{"compound": "Ir", "space_group": "Fm-3m", "system": "(111) cleavage through a layer of substitutional Mo on Ir sites, 3.91 Mo atoms/nm² (1 per 4 primitive surface cells), charge-neutral supercell, cleaved between atomic layers 2.22 Å apart", "method": "DFT-r2SCAN", "remark": "not checked against measurements", "change in the rigid work of separation per Mo atom (from the pure crystal's) [eV]": 0.48, "peak traction (in rigid separation) [GPa]": 43.8, "relative change in the peak traction (from the pure crystal's) [%]": 3.1}